Tm6CoBi2 (P-62m)
functional: r2SCAN meta-GGA
average volume per atom: 26.4 Å³/atom

Ti63Ga (Fmm2)
functional: r2SCAN meta-GGA
theoretical density: 4.64 g/cm³
signed distance to the hull of all other phases (positive above): 26 meV atom⁻¹
energy of cohesion: 4.66 eV per atom
total density of states (TDOS) at EF: 0.84 per eV per atom

ErIrPb (P-62m)
functional: r2SCAN meta-GGA
remark: 4f moments left out
net magnetic moment μ: 0.00 μB per atom

Mg2MnPd6 (001) surface (P42/mnm)
functional: r2SCAN meta-GGA
workfunction: 4.34 eV

Mn4Co8Ga3Si (R-3m)
functional: r2SCAN meta-GGA
formation energy from the elements: -0.29 eV per atom

LiBiO2 (001) surface (P4/nmm)
functional: HSE06, as a correction to r2SCAN+rVV10
remark: the crystal distorts in a learned potential
HSE06 ionization potential of the most stable surface: 4.60 eV
EA (HSE06): 3.17 eV

LuYO3 (P63cm)
functional: HSE06 hybrid DFT
calculated E_gap: 4.77 eV

SrMg (Pm-3m)
functional: r2SCAN+rVV10
formation energy from the elements: -0.05 eV per atom